First-principles data

At the HSE level, the Ba2CoB2O6 (010) surface (space group C2/m) (7.9 Å slab) (remark: not the ground state) shows a calculated band-gap energy of 4.08 eV.

At the rVV10 level, neutral strontium on the bismuth site (Sr_Bi) in Sr3Bi2Se6 (space group R-3m) (33-atom cell, chemical potentials of the pure elements) shows an E_f of -2.51 eV.

At the HSE level, the PtPdAgB (11-20) surface (space group R3m) (7.7 Å slab) shows a calculated band-gap energy of 0.00 eV.

According to rev-vdW-DF2, Mg4Au2In (space group R-3m) has a calculated band-gap energy of 0.00 eV.

At the SG4 level, a tin dopant on a bismuth site (Sn_Bi) (11-fold site) in Au4AgIn3Bi2 (space group P3m1) (1 out of 6) shows a D(E) averaged from about 0.4 eV below to about 0.4 eV above E_F of 0.378 states/eV per atom.

At the HSE06+D3 level, a 2D form of ZrPtSSe3 (space group Pm) (2 layers thick) (remark: doubtful) shows an electron effective mass m* of 0.46 m₀.

At the MACE-MPA-0 (machine-learned potential) level, Ga4SiGeSe2 (space group I-4) shows a heat of formation of -0.23 eV/atom.

According to HSE, a germanium dopant on a tin site (Ge_Sn) (site 2 of 3) in La2PdCu3Sn4 (space group C222) (1 out of 12) has an energy of substitution of 0.12 eV.